Calculated properties

PET-OMat-S (machine-learned potential) predicts that orthorhombic MoAl2B2 (Imm2) has an atomic volume of 13 A^3/atom.

DFT (PBEsol) gives orthorhombic RhIr3O8 (Cmmm) (+3.38% [001]/[010] shear strain) a density of electronic states g(E) within roughly 0.4 eV on either side of the Fermi level of 0.480 states/eV per atom, an E_strained − E_unstrained of 4.117 meV per atom and a shear stress component of 3.693 GPa.

DFT (PBEsol) predicts that GaBi (P4/nmm) has an atomic volume of 26 A^3/atom.

DFT (r2SCAN) predicts that geikielite (MgTiO3) (R-3) has an elastic stiffness c33 of 283.1 GPa and an elastic stiffness c44 of 85.75 GPa.